DFT results

## AsP3 in Cm, sheet, 2 layers
r²SCAN+D3(BJ) results
remark: doubtful
electron affinity: 4.64 eV

## magnesia(11-20) surface in P63mc, No. 186, 6.5 Å thick
TM results
electron affinity: 2.66 eV
observed: MgO (Fm-3m): electron affinity 1.2 eV

## Sn3CdSe4(10-10) surface in R-3m, No. 166, 4.8 Å thick
r2SCAN results
electron affinity: 3.98 eV

## tin(IV) selenide, two-dimensional crystal
PBEsol results
electron affinity: 5.24 eV